crystal, symmetry, system, functional, remark, result
hexagonal LiO, -, "titanium incorporated on the lithium sublattice (Ti_Li) (site 2 of 2), 1 in 16", r2SCAN+SOC, -, net spin magnetic moment per cell 2.984 μB; highest spin magnetic moment among all atomic sites 0.414 μB; largest orbital moment magnitude on any atom 0.002 μB
MgLaNi₂As₂, No. 164, "(10-10) surface plane, 10.7 Å film", DFT (r2SCAN), -, surface formation energy 1.41 J m⁻²
SrCrMn₂F₈, No. 65, -, AM05, not the ground state, magnetization M 1.17 μB/atom
RhPdCuIn, No. 216, "neutral indium vacancy (V_In), 32-atom cell", hybrid DFT (HSE06), -, density of electronic states g(E) within roughly 0.4 eV on either side of the Fermi level 0.399 states/eV per atom
ZrNi₃Ge₂, No. 194, -, DFT-PBEsol, without LO-TO splitting, maximum zone-center phonon frequency (no LO-TO splitting) 313 1/cm
YAuSi, No. 187, "(11-20) surface plane, 6.4 Å film", SevenNet-0 (machine-learned potential), -, surface formation energy 1.12 J m⁻²
Nb₂RhAl₃, No. 194, -, hybrid DFT (HSE06), -, G_VRH 100.6 GPa; Hill Young's modulus EH 253.8 GPa; elastic constant C11 302.3 GPa; elastic constant C12 91.82 GPa; elastic constant C13 128.8 GPa; elastic constant C33 299.1 GPa
InGa₄P₄As, No. 8, "(010) surface plane, 3.9 Å film", hybrid DFT (HSE06), -, calculated band-gap energy 2.53 eV
ScCuSSe, No. 12, "(100) surface plane, 6.2 Å film", HISS, doubtful: it includes the strain energy of another functional's geometry, surface formation energy 0.33 J m⁻²
Zr3Al2, P42/mnm, "(100) surface, 11.4 Å film", DFT (r2SCAN), -, average nearest-neighbor distance 2.790 Å; geometric slab thickness excluding atomic radii 10.35 Å; shortest interatomic distance 2.632 Å
GeBi₄S₇, No. 8, "neutral bismuth vacancy (V_Bi) (site 4 of 4), 36-atom cell", DFT (r2SCAN), -, net spin magnetic moment per cell 1 μB; highest spin magnetic moment among all atomic sites 0.196 μB
PtPd₃Se₈, No. 12, -, r2SCAN+D3(BJ), -, avg. interlayer spacing 4.933 Å